Task: estimate the DFT-HSE06 result for In2AlN2As (P3m1) (on the lattice of In2AlN2P).
Answer: calculated VBM–CBM gap 0.0 eV

Task: estimate the RS-DDH result for Y4S3O4 (Amm2).
Answer: calculated VBM–CBM gap 3.4 eV